DFT results

Within DFT (PBEsol), TaAg (P4/nmm) is found to have a calculated bandgap of 0.00 eV. A sheet of InGaS2 (two layers, parallel, S over a hollow) was studied in HSE06@PBE, where its calculated bandgap equals 2.23 eV. A free-standing 2D crystal of MoTe2 was studied in HSE06@PBE (remark: doubtful: the step to a band edge, which was taken from another method's bands, may not hold here), where its calculated bandgap equals 1.65 eV. TiTa2VC2 (Pm) was studied in SCAN, where its calculated bandgap equals 0.00 eV. A free-standing 2D crystal of C was studied in HSE06 hybrid DFT, where its calculated bandgap equals 0.00 eV. Within DFT-LDA, a free-standing 2D crystal of Sb2Se2Te (parallel bilayer, Se-on-Te stacking) is found to have a calculated bandgap of 0.33 eV. Within HSE06 hybrid DFT, trigonal AlBN2 (P3m1, trigonal) is found to have a calculated bandgap of 5.50 eV. Within HSE06 hybrid DFT, a sheet of SnS2 (two layers, parallel, S over S) is found to have a calculated bandgap of 2.31 eV. Within HSE06+D3(BJ), Na6BiP (P-6m2) (3 + 3 superlattice) is found to have a calculated bandgap of 0.29 eV. A sheet of InGaSe2 (two layers, parallel, Se over Se) was studied in PBE+D3(BJ), where its calculated bandgap equals 1.25 eV. Within AM05, Zr2TaTiSi4 (Pm) (1 + 1 superlattice) is found to have a calculated bandgap of 0.00 eV. A sheet of GaSe was studied in HSE06 hybrid DFT, where its calculated bandgap equals 2.99 eV.